PBEsol gives Au4Ni3 in I4/mmm a lowest q = 0 optical phonon frequency ν_opt (minus sign if imaginary) of 47.63 cm-1.

HSE12s predicts that LaAuGa6 in P4/mmm (at 20 GPa) has a lowest q = 0 optical phonon frequency ν_opt (minus sign if imaginary) of 38.10 cm-1.

PBEsol gives Rb2H2Te in C2/c ((100) plane strained biaxially by +1.6%, remaining dimensions unchanged) a lowest q = 0 optical phonon frequency ν_opt (minus sign if imaginary) of -116.0 cm-1, a direction-averaged optical dielectric constant of 3.621 and a long-wavelength index of refraction (isotropic average) of 1.903.

PBEsol predicts that VCu2 in P6/mmm has a lowest q = 0 optical phonon frequency ν_opt (minus sign if imaginary) of 77.85 cm-1, a phonon-induced electrical resistivity parallel to the basal plane at 300 K of 32.92 μΩ cm, an e-ph resistivity at 300 K (I ∥ c) of 15.15 μΩ cm, an electron-phonon coupling parameter of 0.253 and an electron MFP at 300 K of 8.815 nm.